Calculated properties

ZrMnSi(210) (Pnma); r2SCAN (remark: on (210), next to Mn and Zr); r²SCAN co-adsorption energy of adjacent NH3 fragments: -1.52 eV
CeAsO(101) (I4/mmm); r2SCAN (remark: on (101), N next to Ce, H to As); r²SCAN co-adsorption energy of adjacent NH3 fragments: 0.48 eV